We ran optB88-vdW on neutral carbon at an interstitial site (C_i) in SnYMg14 (space group Amm2, orthorhombic) (32-atom cell, from the pure elements) (remark: doubtful: it includes the strain energy of another functional's geometry) and found that its defect formation energy is 0.08 eV.
When a chromium atom occupying a tellurium lattice site (Cr_Te) in paratellurite (tellurium dioxide) (1 in 8) is calculated with DFT-HSE06, the substitution energy is -1.56 eV.
We ran PBEsol+SOC on neutral iridium on the tantalum site (Ir_Ta) in IrTaO4 (space group C2/m, monoclinic) (48-atom cell) (remark: doubtful: the moment doesn't fit the electron count, so bands are partly filled on this k-mesh) and found that its net spin moment of the cell is 0.600 μB, its largest spin moment on one atom is 0.172 μB and its largest orbital moment on one atom, in size is 0.066 μB.
We ran TASK on the (100) surface of RbNaS (space group P4/nmm) (9.3 Å film) and found that its ionization energy is 3.32 eV.
We ran PET-OMat-S (machine-learned potential) on a rubidium atom occupying a barium lattice site (Rb_Ba) (8-fold site) in IrBa4O6 (space group R-3c, rhombohedral) (1 in 16) and found that its substitution energy is 2.48 eV.
We ran DFT-HSE06 on InSc2S4 (space group I4_1/amd, tetragonal) and found that its density of states within about 0.4 eV of the Fermi level is 0.281 states/eV per atom.
When Ru2Os7As6 (space group R3, rhombohedral) is calculated with SevenNet-0 (machine-learned potential), the energy of formation is 0.23 eV/atom.
We ran B3PW91 on neutral arsenic on the aluminum site (As_Al) in Al2GaBAs4 (space group Pmm2, orthorhombic) (64-atom cell) and found that its net spin moment of the cell is 0.000 μB and its largest spin moment on one atom is 0.000 μB.